Calculated properties

KVMoO6(111) surface (No. 62) by DFT-r2SCAN (remark: perhaps lowered by a distortion) → surface formation energy 0.36 J m⁻²
CaTlBi2(211) surface (No. 123) by r²SCAN+rVV10 (remark: perhaps lowered by a distortion) → surface formation energy 0.52 J m⁻²
K4HfTe4 (P42/nmc), (100) surface by r²SCAN+rVV10 → surface formation energy 0.27 J m⁻²
Mn2NbS6(001) surface (No. 12) by DFT-r2SCAN → surface formation energy 0.04 J m⁻²
SrPd2Al (Pnma), (010) surface by DFT-r2SCAN → surface formation energy 0.90 J m⁻²
Ba3SrCa2W2O12 (P1), (001) surface by DFT-r2SCAN → surface formation energy 1.14 J m⁻²
Pt9Cu3B5(11-21) surface (No. 189) by DFT-r2SCAN → surface formation energy 1.61 J m⁻²
HgInGaS4(102) surface (No. 82) by DFT-r2SCAN → surface formation energy 0.50 J m⁻²